Computed values

| Compound | Symmetry | Case | Theory | Remark | Result |
|---|---|---|---|---|---|
| bcc Mo(110) / 4 atomic planes of fcc Rh(111) / bcc Mo(110) junction | - | bottom layer first, near-coincidence cell with 5, 6 and 5 surface unit cells, strain no more than 2.8%, twist angles between neighbouring crystals' close-packed directions θ$_1$ = 19°, θ$_2$ = 19° | LAK + Landauer transport | the same calculation in r2SCAN missed its lab check on sharp joins of pure metals; an idealized interface | resistance-area product 1.85 fΩ m²; average electron reflection coefficient 66.9 %; conductance per area from the Landauer formula 0.3605 ×10¹⁵ S/m² |
| hydrogen-passivated silicon (110) surface outside the reaction site | - | reaction GeCl4(g) → GeCl3* + Cl* (dissociative adsorption) at two bonded surface atoms (bare Si and bare Si), surface supercell of 1.25 nm² | transition-state theory on HSE06-D3(BJ)//r2SCAN+rVV10 | r2SCAN+rVV10 missed its lab check on barriers | log10 r (r in s⁻¹ per free site), from the gas phase at 1 Torr and 400 °C 4.0; log10 r (r in s⁻¹ per free site), from the gas phase at 1 Torr and 600 °C 3.5; log10 r (r in s⁻¹ per free site), from the gas phase at 1 Torr and 800 °C 3.2; log10 r (r in s⁻¹ per free site), from the gas phase at 1 Torr and 1000 °C 3.1; log10 of the rate constant in s⁻¹ from the adsorbed state at 400 °C 11.2; log10 of the rate constant in s⁻¹ from the adsorbed state at 600 °C 11.4 |
| amorphous InGaZnO$_4$ with a low mass density of 5.24 g cm⁻³ | - | O atom (bonded to 1 In, 1 Ga and 1 Zn; 3.17 Å from the defect) at an O vacancy holding one H (charge +1; as H on metal; the missing O was bonded to 1 In, 1 Ga and 1 Zn; nearest metals Zn at 1.8 Å, In at 2.0 Å, Ga at 2.8 Å, Zn at 3.0 Å and Zn at 3.3 Å) | HSE06 on r2SCAN geometries | such values missed their lab check; a learned potential made the glass; the structure isn't a minimum in HSE06 | ¹⁷O QCC (C_Q) 5.36 MHz |
| gaseous GaMe2(NiPr2) | - | name: (diisopropylamido)dimethylgallium | binary-encounter-Bethe (BEB) theory on Hartree-Fock orbitals with an ωB97M-V threshold | not checked against measurements | ⟨σ$_{ion}$ v⟩ for Maxwellian electrons at kT_e = 2 eV 7.5e-16 m³/s; ⟨σ$_{ion}$ v⟩ for Maxwellian electrons at kT_e = 3 eV 5.2e-15 m³/s; ⟨σ$_{ion}$ v⟩ for Maxwellian electrons at kT_e = 5 eV 3.3e-14 m³/s; ⟨σ$_{ion}$ v⟩ for Maxwellian electrons at kT_e = 10 eV 1.8e-13 m³/s |
| rhodium | Fm-3m | freestanding 0.38-nm-thick (100)-oriented thin film, at 300 K, for charge transport in the [001] direction in a slab of 2 atomic planes | PBEsol on rescaled r2SCAN geometries | not checked against measurements; functionals differ widely on its moments | ballistic conductance per unit width at E − E$_F$ = -0.2 eV 13.1 G₀/nm; ballistic conductance per unit width at E − E$_F$ = -0.1 eV 13.5 G₀/nm; ballistic conductance per unit width at E − E$_F$ = +0.1 eV 11.7 G₀/nm; ballistic conductance per unit width at E − E$_F$ = +0.2 eV 9.83 G₀/nm |
| gas-phase dissociative electron attachment e⁻ + InCl3(NCMe) → InCl3⁻ + MeCN | - | NCMe: acetonitrile | PBE0-D3(BJ)//ωB97X-D3(BJ) | not checked against measurements | thermodynamic threshold energy at 0 K -1.53 eV |
| free-standing (100) film of 4 cation layers cut from body-centred tetragonal (P42/mnm) GaN | - | indexed with a = 5.5 Å, b = 5.5 Å, c = 3.2 Å, no adsorbates | r2SCAN+rVV10 | not checked against measurements | mean surface M–(μ_3-N) bond distance 1.85 Å; mean Bader charge of 3-coordinate nitrogen at the surface -1.57 e; mean surface M–(μ_4-N) bond distance 1.95 Å; mean Bader charge of 4-coordinate nitrogen at the surface -1.61 e |
| Mo | Im-3m | free-standing 1.73 nm thick (100) film, 11 atomic layers, 300 K, current along [011] | PBEsol on rescaled r2SCAN geometries | not checked against measurements | ballistic conductance per unit width at E − E$_F$ = -0.2 eV 17.8 G₀/nm; ballistic conductance per unit width at E − E$_F$ = -0.1 eV 18.6 G₀/nm; ballistic conductance per unit width at E − E$_F$ = +0.1 eV 20.1 G₀/nm; ballistic conductance per unit width at E − E$_F$ = +0.2 eV 21.5 G₀/nm |
| zinc oxide | - | Ni atom occupying a Zn lattice site (Ni$_{\mathrm{Zn}}$), charge +1, spin 3/2, about C3v symmetry, nucleus: O with 1 Ni at 1.87 Å and 3 Zn at 2.03 Å, 1.87 Å from the atom with the most spin, mean of 4 alike | r2SCAN on HSE06 geometries | in a test radical the isotropic part was over 25% off the all-electron value | ¹⁷O isotropic hyperfine coupling constant -21.7 MHz; ¹⁷O anisotropic HFCC A$_{aniso}$ (A∥ = A$_{iso}$ + 2A_aniso) -7.06 MHz |
| CaF2-type cobalt disilicide | - | Mo–vacancy pair moving on the Co sublattice, path: the lowest for long-range travel | RPBE | not checked against measurements | lowest principal component of the activation elastic dipole tensor, transition state minus the orientation average of the ground state (positive if the crystal expands) -1.0 eV; intermediate principal value of the saddle-point elastic dipole tensor relative to the orientation-averaged ground state (positive = expansive) 7.1 eV; maximum eigenvalue of the elastic dipole difference P$_{saddle}$ − ⟨P$_{gs}$⟩, with ⟨ ⟩ the average over orientations (positive = expansive) 11.6 eV |
| gas-phase reaction IrCl3 + HI → IrCl2I + HCl | - | - | PW6B95-D3(BJ)//ωB97X-D3(BJ) | the same calculation in ωB97M-V missed its lab check on transition metals' reaction enthalpies; strong spin-orbit coupling is left out | H(products) − H(reactants) at 298 K -57.9 kJ mol⁻¹ |
| 4H-SiC | P63mc | interstitial Mo, in the growth that favours it most, with chemical potentials relative to the elements of -0.3 eV for Mo | r2SCAN with HSE06 band edges | a lower state may be missing; not checked against measurements | defect formation energy of the +2 charge state for E$_F$ at the valence band edge 6.00 eV; defect formation energy of the +1 charge state for E$_F$ at the valence band edge 7.04 eV; defect formation energy of the 0 charge state for E$_F$ at the valence band edge 9.02 eV; formation energy for E$_F$ in the middle of the band gap 8.61 eV |
| gas-phase reaction TiI4 + CH3OH → Ti(CH3O)I3 + HI | - | - | transition-state theory with Eckart tunneling on PBE0-D3(BJ)//ωB97X-D3(BJ) | the same calculation in ωB97M-V missed its lab check on rates | log10 of the bimolecular rate constant in cm³/(molecule·s) at 100 °C (high-pressure limit) -15.5; log10 of the bimolecular rate constant in cm³/(molecule·s) at 200 °C (high-pressure limit) -15.0; log10 of the bimolecular rate constant in cm³/(molecule·s) at 300 °C (high-pressure limit) -14.6; log10 of the bimolecular rate constant in cm³/(molecule·s) at 400 °C (high-pressure limit) -14.3 |
| hexagonal lanthanum oxide | P-3m1 | Al atom occupying a La lattice site (Al$_{\mathrm{La}}$), charge +1, spin 1/2, about Cs symmetry, nucleus: O with 1 Al at 1.80 Å and 3 La at 2.53 to 2.72 Å, 3.01 Å from the atom with the most spin, mean of 2 alike | DD-PBE0 on HSE06 geometries | - | ¹⁷O isotropic hyperfine coupling constant -4.04 MHz; ¹⁷O anisotropic HFCC A$_{aniso}$ (A∥ = A$_{iso}$ + 2A_aniso) -6.23 MHz; ¹⁷O quadrupolar coupling constant C$_Q$ -1.41 MHz; Voronoi atomic spin population ρ 0.034 electrons |
| the gas-phase dissociative electron attachment e⁻ + SnMe2I2 → SnMe2I⁻ + I | - | - | CCSD(T)//ωB97X-D3(BJ) | not checked against measurements | thermodynamic threshold energy at 0 K 0.28 eV |
| gas-phase EI fragmentation TaCl$_3$I + e⁻ → [TaCl$_3$]⁺ + I + 2e⁻ | - | - | CCSD(T)//ωB97X-D3(BJ) | not checked against measurements | thermodynamic threshold energy at 0 K 10.42 eV |